Simulation summary

| Formula | Symmetry | System | Method | Result |
|---|---|---|---|---|
| LiNbO3-type MgTiO<sub>3</sub> | No. 161 | inner-shell 1s electrons of O atoms | HSE06 | core-level-to-VBM binding energy difference 526.09 eV |
| orthorhombic Bi<sub>2</sub>SiO<sub>5</sub> | No. 36 | inner-shell 1s electrons of O atoms | HSE06 | core-level-to-VBM binding energy difference 527.34 eV |
| AlTaO<sub>4</sub> | No. 12 | inner-shell 2p electrons of Al atoms, reference: aluminium, in space group 225 | r2SCAN | core-level-to-VBM binding energy difference 71.76 eV; shift in binding energy -0.94 eV; core-level shift in the initial-state approximation -3.20 eV; screening correction to the initial-state core-level shift 2.26 eV |
| BaTeF<sub>6</sub> | No. 43 | inner-shell 3d electrons of Ba atoms, reference: barium, in space group 229 | r2SCAN | core-level-to-VBM binding energy difference 777.38 eV; shift in binding energy -3.12 eV; core-level shift in the initial-state approximation -5.96 eV; screening correction to the initial-state core-level shift 2.84 eV |